HSE06 ΔSCF on r2SCAN geometries predicts that a Ga atom (neighbours O at 1.91, 1.96, 1.98 and 2.05 Å; H at 1.58 Å; nearest metal Ga at 2.91 Å; 1.58 Å from the defect) at an O vacancy with one H 2.2 Å away (charge -1; as H on metal; the missing O was bonded to 3 Ga; the metals nearest to the vacant site are Ga at 1.5 Å, Ga at 1.6 Å, Ga at 2.2 Å, In at 3.2 Å and Ga at 3.4 Å) in amorphous In-Ga-O with In:Ga = 1:5 (remark: not checked against measurements; a learned potential made the glass; metals trap two of the electrons, and in HSE06 such forms are almost never as stable as charge +1; without the cell's charged background, about 0.2 eV higher per unit of positive charge) has a gallium 2p core-level binding energy minus its mean value in the film without defects of -0.29 eV.
HSE06 ΔSCF on r2SCAN geometries gives a Ga atom (neighbours O at 1.80, 1.80, 1.81 and 1.97 Å; nearest metal In at 3.00 Å; 2.84 Å from the defect) at an O vacancy (charge +2; the missing O was bonded to 1 In and 2 Ga; nearest metals Ga at 2.0 Å, In at 2.6 Å, Zn at 2.8 Å, Ga at 2.8 Å and Ga at 3.2 Å) in amorphous InGaZnO4 with a low mass density of 5.24 g cm⁻³ (remark: not checked against measurements; a learned potential made the glass; includes a lasting rearrangement of the glass; without the cell's charged background, about 0.2 eV higher per unit of positive charge) a gallium 2p core-level binding energy minus its mean value in the film without defects of -0.39 eV.